Compound & Symmetry & Theory & S-wave velocity of the polycrystalline material [km/s] & Debye temperature from elastic wave velocities [K] \\
\hline
SrCaB4C4 & P4/nbm & PET-OMAD-S (machine-learned potential) & 5.337 & 791.2 \\
Sr$_3$Fe$_2$O$_4$Cl$_2$ & I4/mmm & r2SCAN & 3.042 & 398.3 \\